{"compound": "hydroxylated α-Al2O3(1-102), with 4.1 terminal OH and 4.1 bridging OH per nm²", "system": "reaction O-H* + SiMe3(NMe2) → O-SiMe3* + HNMe2 (first ligand exchange), 1.22 nm² cell", "method": "r2SCAN+rVV10", "remark": "other bonds change too; the saddle may be that of another motion", "ZPE correction to the activation barrier, relative to the adsorbed state [eV]": 0.03, "ZPE correction to the apparent activation barrier, measured from the separated reactants [eV]": 0.07}
{"compound": "the reaction MoO(N(CH3)2)* → Mo(N(CH3)2)* + O* on Mo(111)", "method": "rev-vdW-DF2", "remark": "this method puts whole depositions too far uphill", "ΔE_rxn (species adsorbed separately) [eV]": 0.28}
{"compound": "amorphous InGaZnO4", "system": "O atom (bonded to 1 In and 3 Zn at 1.98 to 2.15 Å), defect-free, quenched sample 8", "method": "r2SCAN with semicore states", "remark": "such values missed their lab check; a learned potential made the glass", "NQCC C_Q for ¹⁷O [MHz]": -2.46}
{"compound": "Ru(0001), with a quarter layer of O in hcp hollows (2×2)", "system": "Cl atom (bonded to 2 Ru of the surface) of reacted MoO2Cl2 (split into ClMoO2 (on O and Ru) and Cl (on Ru)), coverage 0.99 per nm²", "method": "RPBE ΔSCF on r2SCAN+rVV10 geometries", "remark": "its lab check passed, but had no case like this; other products may be lower", "Fermi-referenced Cl 2p3/2 XPS binding energy calibrated to a single measured peak [eV]": 198.33}
{"compound": "reaction Al(C2H5)3* → Al(C2H5)2* + C2H5* on Al/Ni-terminated NiAl(110) precovered with 6.4 CO per nm²", "system": "0.94 nm² cell", "method": "optB88-vdW//rev-vdW-DF2", "remark": "the same calculation in rev-vdW-DF2 missed its lab check on clean surfaces' barriers; the saddle has no imaginary mode on a rigid slab; it binds differently on the clean surface", "transition-state energy relative to that on the clean surface, both referenced to the gas phase [eV]": 0.39}
{"compound": "amorphous SiO2 surface with an OH density of 4.1 nm⁻²", "system": "reaction O-[C4H12NSi]* + HfI4 → O-HfI3* + [C4H12NSi]I at a full inhibitor layer of bis(dimethylamino)dimethylsilane (bound by SiMe2(NMe2)2 + H* → SiC4H12N* + C2H7N; 2.1 per nm²), less one molecule per cell,, 1.45 nm² cell, gas at 10 Pa", "method": "transition-state theory on optB88-vdW//r2SCAN+rVV10", "remark": "not checked against measurements; one patch of a glass that a learned potential made; the reference layer relaxed to a lower form; the slab has a lower form; with estimated vibrations", "common logarithm of the net per-site reaction rate in s⁻¹ at 150 °C, competition from other reactions ignored": -10.0, "common logarithm of the net per-site reaction rate in s⁻¹ at 250 °C, competition from other reactions ignored": -8.4, "common logarithm of the net per-site reaction rate in s⁻¹ at 350 °C, competition from other reactions ignored": -7.3}
{"compound": "an adatom of Bi on free-standing monolayer 2H-MoTe2", "method": "rev-vdW-DF2", "remark": "not checked against measurements", "binding energy of the free neutral atom to the sheet (positive if bound) [eV]": 0.46}
{"compound": "free-standing (101) slab of tetragonal (P42/nmc) HfO2 with 2 cation layers", "system": "indexed on a 3.6 × 3.6 × 5.2 Å cell, bare", "method": "r2SCAN+rVV10", "remark": "not checked against measurements", "average nearest-neighbour bond length in cation plane 1 counted inwards from the surface (mean of upper and lower faces) [angstrom]": 2.164}
{"compound": "gas-phase dissociation i-C3F7OCH3 → CH3OC(CF3)2 + F", "system": "parent molecule: heptafluoroisopropyl methyl ether", "method": "r2SCAN-D4//ωB97X-D3(BJ)", "remark": "not checked against measurements", "bond dissociation energy (BDE) at 0 K [eV]": 4.58}
{"compound": "TiN(111), with a full layer of O in the places of the next N, and H on one O in three versus methylated amorphous SiO2 (a model of SiOCH), with 2.8 Si-CH3 and 1.4 OH per nm²", "system": "initial uptake of bis(ethylcyclopentadienyl)ruthenium after the inhibitor bis(dimethylamino)dimethylsilane (100 Pa; a layer with a one-molecule gap in each cell wherever it stays, which leaves SiOCH with none), precursor at 10 Pa", "method": "transition-state theory on optB88-vdW//r2SCAN+rVV10 (no better than guessing on published processes)", "remark": "r2SCAN+rVV10 missed its lab check on sticking probabilities; first steps on ideal surfaces, not a film's selectivity; one patch of a glass that a learned potential made; the limits are for a further step that takes 1 s or no time; the slab may have a lower form; this approach missed its lab check on selectivity; uptake on SiOCH may be too high; uptake on oxidised TiN is rough", "lower limit of log10(uptake rate on oxidized TiN / uptake rate on SiOCH) at 150 °C": 2.2, "upper limit of the base-10 logarithm of the uptake rate on oxidised TiN relative to SiOCH at 150 °C": 18.1}
{"compound": "rearranged hydroxylated h-La2O3(0001) (OH-terminated) + 1.7 adsorbed HF/nm²", "system": "1.20 nm² cell", "method": "r2SCAN+rVV10", "remark": "a rebuilt layer, which a real surface needn't reach", "pre-modification mean Bader charge of surface O that becomes bonded to 1 added H [e]": -1.34, "post-modification mean Bader charge of surface O bound to 1 added H [e]": -1.29, "starting mean length of the surviving O–La back bonds at surface O to which 1 added H will be bonded [angstrom]": 2.308, "final mean length of surviving O–La back bonds at surface O coordinated by 1 added H [angstrom]": 2.527}
{"compound": "Si(100)-(2×1), with one H on each dimer atom, after adsorbing 2.5 HCl per nm²", "system": "removal of one surface atom as SiHCl2(g), 1.18 nm² cell", "method": "rev-vdW-DF2//r2SCAN+rVV10", "remark": "not checked against measurements; a rebuilt layer, which a real surface needn't reach; an upper bound", "lowest-energy removal cost among the sites examined, any ligands taken off the surface [eV]": 3.13}
{"compound": "formation of [Ge(C2H4NO2)(OH)5]²⁻ and H⁺ from [Ge(C2H4NO2)(OH)4]⁻ and H2O in water", "system": "ligand, in any protonation state: glycinate", "method": "ωB97M-V/SMD//B3LYP-D4 with 12 explicit outer waters", "remark": "this method missed its lab check; the method's mean absolute error on like measurements is 1.6 log units", "−log₁₀ Ka (T = 25 °C)": 14.8, "ΔrG° at 25 °C [kJ/mol]": 84.2}
{"compound": "SiH2CH3_ads → SiHCH3_ads + H_ads on silicon-terminated TiSi2(111) with the C54 structure", "method": "harmonic transition-state theory on r2SCAN+rVV10//rev-vdW-DF2", "remark": "the same calculation in rev-vdW-DF2 missed its lab check on barriers", "log10 k_fwd (s⁻¹) at 200 °C": 9.4, "log10 k_fwd (s⁻¹) at 300 °C": 9.9, "log10 k_fwd (s⁻¹) at 400 °C": 10.3, "log10 of the site-normalized backward rate constant in s⁻¹ at unit coverages, 300 °C": 7.9}
{"compound": "two-atom system of uncharged Na and Bi in free space", "system": "lowest electronic state found, classical scattering by the repulsive part of the potential, Bi striking Na at rest, by laboratory energy", "method": "scalar-relativistic r2SCAN", "remark": "not checked against measurements", "cross-section for nuclear stopping at an energy of 1009 eV [eV Å²]": 722, "cross-section for nuclear stopping at an energy of 3027 eV [eV Å²]": 1310, "cross-section for nuclear stopping at an energy of 10090 eV [eV Å²]": 2230, "cross-section for nuclear stopping at an energy of 30270 eV [eV Å²]": 3310}
{"compound": "FeSi-type RuSi", "space_group": "P213", "system": "interstitial Al", "method": "DD-RSH-CAM", "remark": "this charge state isn't settled", "shortest Al–Si bond length, q = +3 [angstrom]": 2.26, "shortest Al–Si bond length, q = +2 [angstrom]": 2.26}
{"compound": "cubic copper", "space_group": "Fm-3m", "system": "C atoms dispersed at random in the lattice interstices, 12.0 per 100 lattice sites", "method": "DFT (PBEsol)", "ρ [g/cc]": 8.71, "volumetric strain with respect to the ideal crystal with an equal number of sites (error bar of at least 0.5 percentage points) [%]": 9.5}
{"compound": "an isolated pair of neutral Mg and Xe atoms", "system": "lowest electronic state found, relative to the separate atoms", "method": "scalar-relativistic r2SCAN", "remark": "not checked against measurements", "interaction energy ΔE_int at 1.1 Å [eV]": 84.58, "interaction energy ΔE_int at 1.2 Å [eV]": 60.70, "interaction energy ΔE_int at 1.3 Å [eV]": 44.38, "interaction energy ΔE_int at 1.4 Å [eV]": 32.66, "interaction energy ΔE_int at 1.5 Å [eV]": 24.03, "interaction energy ΔE_int at 1.6 Å [eV]": 17.64}
{"compound": "SiH3OC(CH3)(CHC(CH3)(O))* → acac* + SiH3* on Ni(111)", "system": "acac: acetylacetonate", "method": "rev-vdW-DF2", "remark": "not checked against measurements; a lower, chelated state may have been missed", "ΔE_rxn (species adsorbed separately) [eV]": -1.78}
{"compound": "zinc-blende gallium monoarsenide", "space_group": "F-43m", "system": "phosphorus incorporated on the gallium sublattice, neutral", "method": "r2SCAN + T-matrix and Boltzmann transport", "remark": "this method missed its lab check", "κph (T = 300 K, n_def = 1 × 10¹⁷ cm⁻³) [W/(m K)]": 42.2, "κL at room temperature with 1 × 10¹⁸ defects/cm³ [W/(m K)]": 39.8, "lattice thermal conductivity κl (300 K, 1e19 defects/cm³) [W/(m K)]": 30.7, "300 K lattice thermal conductivity at a defect density of 1E20 cm-3 [W/(m K)]": 16.2, "κ_lat(300 K) at a defect concentration of 1×10²¹ cm⁻³ [W/(m K)]": 5.08}
{"compound": "cubic indium monophosphide", "space_group": "F-43m", "system": "lithium incorporated on the indium sublattice, charge -2", "method": "DFT (PBEsol)", "lithium–phosphorus distance for the 4 closest phosphorus neighbors [angstrom]": 2.43, "Li–P stretching force constant for the 4 nearest P neighbors [eV/Å²]": 2.6}
{"compound": "N vacancy near the interface of Al0.25Ga0.75N strained in-plane to the GaN(0001) lattice", "system": "6.1 Å into the Al0.25Ga0.75N from interface 1, the Ga face, (0001), of GaN against Al0.25Ga0.75N, at a site bonded to 1 Al + 3 Ga", "method": "hybrid DFT (HSE06)", "remark": "one site in one model; one charge is only metastable; this method missed its lab check", "vertical trap level above EV of GaN, charge state 0 → -1 [eV]": 4.00, "relaxation energy after the vertical transition from charge 0 to -1 [eV]": 0.68, "vertical trap level above EV of GaN, charge state -1 → 0 [eV]": 2.53, "relaxation energy after the vertical transition from charge -1 to 0 [eV]": 0.78, "configuration-coordinate difference ΔQ between the 0 and -1 charge states [amu^½ Å]": 2.7}
{"compound": "gas-phase ion-pair formation e⁻ + Si(nPr)Cl2 → Si(nPr)Cl⁺ + Cl⁻ + e⁻", "method": "PBE0-D3(BJ)//ωB97X-D3(BJ)", "remark": "not checked against measurements", "thermochemical threshold Eth(0 K) [eV]": 8.00}
{"compound": "gaseous O2", "system": "name: oxygen", "method": "r2SCAN-D4//ωB97X-D3(BJ)", "IE_ad [eV]": 12.46}